First-principles data

PtFe3Sc2 in P63/mmc / DFT-r2SCAN / DOS at EF with SOC 0.61 per eV per atom / cohesive energy with SOC 4.98 eV/atom
TlRb2AsF6 in R3 / DFT-r2SCAN / first-neighbor distance r(As–F) 1.82 angstrom / first-neighbor distance r(Tl–F) 2.47 angstrom / first-neighbor distance r(Rb–F) 2.75 angstrom
Tl2U2S5 in Cmce / r2SCAN+rVV10 / ΔHf -1.35 eV/atom
Sr3NF3 in Pm-3m / r2SCAN shifted to the HSE06 gap / α at 589 nm (direct transitions only) 0.00 per μm / ideal solar cell efficiency η (thickness L = 0.5 μm, direct absorption) 14.5 %
SnCo2Hf2 in Cmmm / DFT-r2SCAN / net spin moment 0.00 Bohr magnetons per atom
Al8Mn4Y in I4/mmm / DFT-r2SCAN / Vzz at the Y nucleus 2.00 ×10²¹ V/m² / EFG asymmetry parameter η at the Y site 0.00 / Vzz at the Mn nucleus -3.09 ×10²¹ V/m² / EFG asymmetry parameter η at the Mn site 0.44 / Mn quadrupolar coupling magnitude 24.7 MHz / highest NQR transition frequency for Mn 7.15 MHz
YAgCr2O8 in I-4m2 / DFT-r2SCAN / first-neighbor distance r(Cr–O) 1.64 angstrom / first-neighbor distance r(Y–O) 2.31 angstrom / first-neighbor distance r(Ag–O) 2.36 angstrom
Sn4IrRh in P4/mmm / DFT-r2SCAN / computed Eg 0.00 eV
MnHgCu2S4 in I-42m / DFT-HSE06 / computed Eg 0.00 eV
NpTiI6 in P-31m / r2SCAN+U+rVV10 / m* of holes parallel to the (001) plane 33 m0 / m*h,∥c 0.72 m0
Ni2HoB2 in C2/c / DFT-r2SCAN / G-modulus 74.4 GPa / Young's modulus (Y) 196 GPa / lateral contraction ratio ν 0.32 / density 8.52 g cm⁻³ / incompressibility K 175 GPa / universal anisotropy index (5G_V/GR + KV/KR − 6) 0.89
Sn13Pd4Ca7 in P4/m / DFT-r2SCAN / PDOS(EF) of calcium 3d orbitals per eV per atom of Ca 0.31 / PDOS(EF) of palladium 4d orbitals per eV per atom of Pd 0.20 / PDOS(EF) of tin 5s orbitals per eV per atom of Sn 0.051 / PDOS(EF) of tin 5p orbitals per eV per atom of Sn 0.40